{"formula": "Co2Ir6RhTi3", "sg": "P2/m", "xc": "r²SCAN", "E_f [eV/atom]": -0.63}